DFT results

Within DFT (r2SCAN), a neutral As_Al center in In₅AlAs₆ (P1̄, #2) (supercell of 48 atoms) is found to have a density of states within about 0.4 eV of the Fermi level of 0.456 states/eV per atom.